Formula  Symmetry  Case  Functional  Electron effective mass m* [m₀]
MgZn₅S₄Se₂  P3m1, no. 156  pressure: 4 GPa  hybrid DFT (HSE06)  0.20